First-principles data

monoclinic Ba2Cu2ThS5(1 0 -1) slab (No. 12), top layer half a layer of Cu, then S and S | r2SCAN meta-GGA | outer atoms move out from slab middle (Cu) -0.34 Å
C15H13F (Cc), self-trapped electron | r²SCAN+rVV10 | trapping energy 0.06 eV | level below conduction band 0.35 eV | distortion energy 0.29 eV
trigonal MgBe2N2(10-11) slab (No. 164), top layer Be, then N, from the bulk band edges | HSE06 hybrid DFT | electron affinity -0.91 eV
altaite (PbTe), lead on the tellurium site | r²SCAN+rVV10 with HSE06 band edges | emission width at 300 K (electron capture at charge -1) 0.19 eV
RhIn0.5Mn0.5 (No. 221), random solid solution | r2SCAN meta-GGA | mean nearest neighbour distances (Rh–In) 2.73 Å | mean nearest neighbour distances (Rh–Mn) 2.69 Å
β-La2WO6 (P212121), Zr on La's site, site 4a at 0.07 0.08 0.92 | r²SCAN with HSE06 band edges (remark: further charges may be stable) | emission width at 300 K (electron capture at charge +2) 0.72 eV
rhombohedral Ag3SbBr8 (No. 166) | r²SCAN+rVV10 | volume 28.0 Å³/atom
rhombohedral AgBiSe2(10-11) slab, top layer half a layer of Ag, then Se, from the bulk band edges | r2SCAN meta-GGA | electron affinity 4.57 eV
alpha-quartz SiO2 (P3221), As on Si's site next to Mg on Si's site | r2SCAN meta-GGA (remark: As_Si–Mg_Si(-3) has rearranged away from the named sites; the host may rearrange around As_Si–Mg_Si(-3); As_Si–Mg_Si(-3) may not be converged) | metastable transition level above valence band (-2/-3) 5.44 eV
Sr2AlSbO6 (Fm-3m), (111) surface, ending in half a plane of Al over SrO3, from the bulk band edges | HSE06 hybrid DFT | ionization energy 5.46 eV
Y2O2(CN2) (P63/mmc), (10-10) surface, ending in half a plane of CN2 over YO, from the bulk band edges | HSE06 hybrid DFT | electron affinity 1.49 eV
Cu3PSe3S (Cm), Mg on Cu's site, site 2a at 0 0 0, in the growth that favours it most | r²SCAN with HSE06 band edges (remark: further charges may be stable) | formation energy with Fermi level in mid gap 1.02 eV